* BaBi₂HfO₆ (space group No. 146): SCAN calculated minimum direct band gap 3.319 eV
* TiPt₂S₄Te₂ (space group No. 12): rev-vdW-DF2 calculated minimum direct band gap 0.292 eV
* Mg₂Al₂Se₅ (space group No. 164), shear strain of +3% between the [1-100] and [0001] directions: PBE0 calculated minimum direct band gap 2.869 eV
* ordered Sc₀.₂₅In₀.₇₅N (space group No. 221): MS2 calculated minimum direct band gap 0.881 eV
* CaPtO₃ (space group No. 186): AM05 calculated minimum direct band gap 2.036 eV
* Ca₂GeS₄ (space group No. 11), ε = +2.4% along [001], all other strain components zero: revPBE0 calculated minimum direct band gap 4.181 eV
* BaLuAgS₃ (space group No. 63), (001)-plane biaxial strain: +1%, cell clamped out of plane: hybrid DFT (HSE06) calculated minimum direct band gap 2.821 eV
* C₈H₆Te₂ (space group No. 14): HSE06+D3 calculated minimum direct band gap 2.848 eV